Calculated properties

| Crystal | Symmetry | System | experiment | Functional | Remark | Result |
|---|---|---|---|---|---|---|
| MnFe2Co2Ni7 | Pmmm | - | - | DFT-PBE | - | volume 11 Å³ per atom |
| tetragonal Ti2CrAg2 | I4/mmm | at p = 7.5 GPa | - | DFT-PBEsol | - | magnetic moment 0.7 μB per atom |
| AlB2-type chromium diboride | - | at p = 4 GPa | CrB2 (P6/mmm) at ambient pressure: band gap = 0 eV (a metal, no gap) | DFT-PBE | - | calculated band gap 0.0 eV |
| trigonal ordered In0.25Ga0.75Te | P3m1 | - | - | r²SCAN+D3(BJ) | - | hole mass (harmonic mean over directions) 0.167 m_e |
| monoclinic Ti2V2Si3Ge | Pm | +2% uniaxial deformation along [010] | - | DFT (r2SCAN) | - | lattice constant a 4.893 Å; lattice constant b 3.714 Å; lattice constant c 6.292 Å; density 5.151 g/cm³; mean distance to the nearest neighbour 2.473 Å; shortest distance from Si to its first shell of neighbours 2.376 Å |
| Ba2TiSnO6 | P4/mmm | - | - | CHGNet 0.3.0+D3(BJ) (machine-learned potential) | - | volume 14 Å³ per atom |
| trigonal W2Mo | P-3m1 | -1.5% (0001) biaxial strain | - | PET-MAD-S 1.6 (machine-learned potential) | - | energy relative to the unstrained cell 8.812 meV/atom; mean in-plane stress, positive in tension -6.012 GPa |
| AgCu5Al6 | Pmmm | - | - | DFT-PBE | - | volume 14 Å³ per atom |
| tetragonal Tl2PbSnI6 | P4/mmm | in the Cs2PbSnI6 lattice | - | DFT-PBE | - | mean distance to the nearest neighbour 3.375 Å; mean distance from the Tl site to its 12 nearest neighbours 4.502 Å |
| rhombohedral VCoSi4 | R-3m | - | - | SevenNet-l3i5 (machine-learned potential) | - | volume 14 Å³ per atom |
| VReS4 | - | free-standing 2D crystal | - | BLYP | - | electron effective mass 0.55 electron masses |
| Cd4Hg2S3Se3 | P3m1 | - | - | Stillinger-Weber (force field) | without LO-TO splitting | highest zone-center phonon 362 cm⁻¹ |